First-principles data

Formula, Symmetry, Case, Theory, Remark, Result
Li4Mg, C2/m, +1.5% biaxial strain in the (001) plane, MACE-MPA-0 (machine-learned potential), -, "energy relative to the unstrained cell 1.319 meV/atom; mean in-plane stress, positive in tension 0.679 GPa"
WSSe, -, "2D sheet, -1.5% biaxial strain in its plane", GGA-PBEsol, -, "energy relative to the unstrained cell 7.666 meV/atom; mean in-plane stress, positive in tension -2.700 N/m"
Sc3In2N5, R-3m, +1.6% biaxial strain in the (0001) plane, CHGNet 0.3.0 (machine-learned potential), -, "energy relative to the unstrained cell 4.665 meV/atom; mean in-plane stress, positive in tension 3.692 GPa"
MgZnGaAl3O8, R3m, -1.6% biaxial strain in the (0001) plane, GGA-PBEsol, -, "energy relative to the unstrained cell 6.791 meV/atom; mean in-plane stress, positive in tension -6.802 GPa"
Ge2CO2, I-4m2, "+1% biaxial strain in the (001) plane, other dimensions held", PBE+D3(BJ), -, "energy relative to the unstrained cell 2.107 meV/atom; mean in-plane stress, positive in tension 3.045 GPa"
iron digermanide (FeGe2), Fmmm, "+2% biaxial strain in the (110) plane, other dimensions held", GGA-PBEsol, doubtful, energy relative to the unstrained cell 11.75 meV/atom
Co7Cu3, Amm2, +2% uniaxial strain along [010], MEAM (force field), -, "energy relative to the unstrained cell 2.853 meV/atom; uniaxial stress, positive in tension 3.911 GPa"
rutile (titanium dioxide), -, +2.4% biaxial strain in the (100) plane, GFN1-xTB (tight binding), -, "energy relative to the unstrained cell 8.657 meV/atom; mean in-plane stress, positive in tension 6.242 GPa"
ordered Cd0.4Zn0.6S0.6Se0.4, R3m, +3% uniaxial strain along [0001], MACE-MPA-0+D3(BJ) (machine-learned potential), -, "energy relative to the unstrained cell 5.994 meV/atom; uniaxial stress, positive in tension 2.829 GPa"
Y3Sc2Al2N7, R3m, "-1.5% biaxial strain in the (0001) plane, other dimensions held", GGA-PBE, -, "energy relative to the unstrained cell 8.114 meV/atom; mean in-plane stress, positive in tension -7.268 GPa"
Hf2ZrS6, P-3m1, -2.25% biaxial strain in the (0001) plane, PBE+D3(BJ), -, "energy relative to the unstrained cell 12.36 meV/atom; mean in-plane stress, positive in tension -4.122 GPa"
YScGa2O6, P21/c, -1% biaxial strain in the (001) plane, SevenNet-0 (machine-learned potential), -, "energy relative to the unstrained cell 1.798 meV/atom; mean in-plane stress, positive in tension -2.363 GPa"
ReMoO6, P4/mmm, "+2% uniaxial strain along [100], other dimensions held", GGA-PBEsol, doubtful, energy relative to the unstrained cell 9.739 meV/atom
tungsten disulfide (WS2), -, "2D sheet, +1.5% biaxial strain in its plane", GFN1-xTB (tight binding), -, "energy relative to the unstrained cell 5.667 meV/atom; mean in-plane stress, positive in tension 1.977 N/m"
Sc2AlN3, Immm, +2.25% shear strain between [001] and [100], GGA-PBEsol, -, energy relative to the unstrained cell 2.054 meV/atom; shear stress 2.836 GPa
In5AlN4P2, Cm, +2.4% uniaxial strain along [100], GGA-PBE, -, "energy relative to the unstrained cell 3.559 meV/atom; uniaxial stress, positive in tension 2.722 GPa"